trigonal K2GeF6; HSE06; calculated direct gap Eg^dir 8.76 eV